DFT results

Q: What does rev-vdW-DF2//r²SCAN+rVV10 give for Ta(NMe2)5 adsorbed on bare In0.5Ga0.5As(110) (coverage 0.51 per nm², intact) (remark: the same calculation in r2SCAN+rVV10 missed its lab check; the alloy is an ordered stand-in)?
A: The E_ads (negative for stable adsorption) is -0.92 eV.

Q: What does hybrid DFT (HSE06) give for a Ga dangling bond (backed by three N) with added O near the interface of Si3N4 on the polar faces of GaN (0.6 Å into the GaN from interface 1, the Ga face, (0001), of GaN against Si3N4) (remark: one site in one model; the glass itself may hold the carrier; a lower structure may be missing; the passivant also bonds to other atoms; the defect moves or rebonds away from this site; this method missed its lab check)?
A: The ε(+1/-1) − E_VBM, GaN is 0.99 eV.

Q: What does DFT (r2SCAN) give for an O atom (bonded to 1 In and 3 Zn; 3.40 Å from the defect) at interstitial H (charge -1; as H on metal; nearest metals Zn at 1.7 Å, Ga at 1.8 Å, In at 2.6 Å, Ga at 3.0 Å and Zn at 3.0 Å) in a-In–Ga–Zn–O with cation ratio In:Ga:Zn = 2:1:3 (remark: not checked against measurements; a learned potential made the glass; usually not the lowest form at this charge; without the cell's charged background, about 0.2 eV higher per unit of positive charge; with the core hole its sign may differ)?
A: The O 1s XPS binding energy shift (initial-state approximation) referenced to the mean of all O sites in the defect-free film is 0.00 eV and the initial-state ΔBE(O 1s) vs. the same atom without the defect is -0.06 eV.

Q: What does DD-PBE0 on HSE06 geometries give for the O-Te pair (OP–TeP) in zinc-blende gallium(III) phosphide (#216) (charge +1, spin 1/2, about C1 symmetry, nucleus: Te with 4 Ga at 2.63 to 2.67 Å, part of the defect, 4.43 Å from the atom with the most spin) (remark: this charge is never the stable one; the isotropic part lacks core polarization)?
A: The Fermi contact hyperfine coupling of ¹²⁵Te is -0.87 MHz and the anisotropic ¹²⁵Te hyperfine constant b (A∥ = a + 2b) is -9.27 MHz.

Task: estimate the B3LYP-D4/C-PCM with 12 explicit outer waters result for the Ru(C₃H₂O₄)₂(OH)(H₂O)²⁻ ion in water solution (octahedral, doublet, ligand bound by 4 carboxyl O; ligand, in any protonation state: malonate).
Answer: average distance from ruthenium to the coordinated carboxyl oxygen 2.041 Å, mean bond length ⟨Ru–OH⟩ 1.995 Å, mean Ru–O(water) bond distance 2.126 Å, H-bond count with outer waters (solute as donor) 3 and count of accepted hydrogen bonds from outer-sphere water 9

Task: estimate the RPBE on rescaled r²SCAN geometries result for a freestanding 1.3 nm thick membrane with (110) surface orientation, made of scandium trialuminide (#221) (ordered array of 4.2 oxygen adatoms per nm² on the upper face of 9 atomic layers ending in aluminum on both sides).
Answer: DOS(E_F) normalised by the number of atoms in the conductor 0.472 states/(eV atom)

Task: estimate the DFT (r2SCAN) result for a Ga atom (bonded to 4 O; 2.81 Å from the defect) at an O vacancy holding two H (charge +2; as one H on metal and a hydroxyl; the missing O was bonded to 3 Ga; nearest metals Ga at 1.5 Å, Zn at 2.9 Å, Ga at 3.0 Å, Ga at 3.0 Å and Ga at 3.0 Å) in a-In–Ga–Zn–O with cation ratio In:Ga:Zn = 1:4:1 (remark: not checked against measurements; a learned potential made the glass; includes a lasting rearrangement of the glass; without the cell's charged background, about 0.2 eV higher per unit of positive charge; with the core hole its sign may differ).
Answer: Ga 1s XPS binding energy shift (initial-state approximation) referenced to the mean of all Ga sites in the defect-free film 0.25 eV and initial-state ΔBE(Ga 1s) vs. the same atom without the defect 0.12 eV

Task: estimate the r²SCAN-D4/SMD//B3LYP-D4 result for the wet-etch step in which aqueous NH₂O⁻ breaks the Ge-Si bond of the SiGe cluster model Ge(SiH₃)₂(OH)-SiH₃ (with 3 extra explicit water molecules and 1 M etchant, via an associative route) (remark: this method missed its lab check; no saddle was found, so a constrained structure stands in for it).
Answer: ΔG(isolated reactants → transition state 2) for cleavage of the Ge–Si bond at 25 °C 92.0 kJ/mol

Task: estimate the r²SCAN+rVV10//rev-vdW-DF2 result for dissociation of adsorbed SiBrCH3 into SiCH3* and Br* on Si-terminated Mo5Si3(110) (remark: the same calculation in rev-vdW-DF2 missed its lab check).
Answer: forward barrier E_a,fwd, referenced to the adsorbed reactant 0.54 eV

Task: estimate the transition-state theory on r²SCAN+rVV10 result for the reaction C2H5* → H* + C2H4(g) (β-hydride elimination; the group's β H atom goes to a surface P atom that is bonded to its site) at two bonded surface atoms (In-C2H5 and bare P) on otherwise clean InP(111)A-2×2 (1.80 nm² cell) (remark: not checked against measurements).
Answer: log10 k (k in s⁻¹) at 400 °C 4.8, log10 k (k in s⁻¹) at 550 °C 6.3 and log10 k (k in s⁻¹) at 700 °C 7.3

Task: estimate the RPBE//rev-vdW-DF2 result for Ru(C6H6)(chd) adsorbed on Al-terminated RuAl(100) precovered with 4.3 C2H5 per nm² (1.61 nm² cell, chd: 1,3-cyclohexadiene) (remark: the same calculation in rev-vdW-DF2 missed its lab check on clean surfaces).
Answer: adsorption energy (negative values indicate binding) 1.19 eV and shift in adsorption energy vs. the clean surface (positive if weaker) 0.98 eV

Q: What does r²SCAN+rVV10//rev-vdW-DF2 give for the reaction SiH2Cl2* → SiHCl2* + H* on Si-terminated TaSi2(10-12) precovered with 3.9 N(CH3)2 per nm² (1.53 nm² cell) (remark: not checked against measurements; an adsorbed state may be short-lived; it may split as it lands; the layer rearranges into a higher form than its reference, and a lower one may exist; the surface itself rearranges)?
A: The reaction energy with each species adsorbed separately is -0.18 eV.